DFT results

GGA-PBE run on ordered Mg0.8Zn0.2O [R-3m, #166], +1.5% (10-10) biaxial strain finished: cell parameter a = 3.015 Å, c-axis length = 37.49 Å, calculated density = 4.051 g/cc, ⟨d_NN⟩ = 2.122 Å, shortest bond length from Zn to its first coordination sphere = 2.139 Å, longest center-to-vertex distance in the Zn coordination polyhedron = 2.199 Å